| Formula | Case | Functional | Remark | Spin-up minus spin-down s-electron count in the atomic PAW sphere [electrons] | Atomic p spin population (PAW sphere) [electrons] |
|---|---|---|---|---|---|
| amorphous InGaZnO₄ | O atom (neighbours Ga at 1.84 Å (which has 4 O), Zn at 2.06 Å (5 O), In at 2.10 Å (5 O); 3.33 Å from the defect) at an O vacancy (charge +1; the missing O was bonded to 3 In and 1 Zn; nearest metals Zn at 1.8 Å, In at 2.2 Å, In at 2.4 Å, In at 2.5 Å and Zn at 3.0 Å) | HSE06 on r²SCAN geometries | a learned potential made the glass; this form is never the stable one in HSE06 | 0.004 | 0.048 |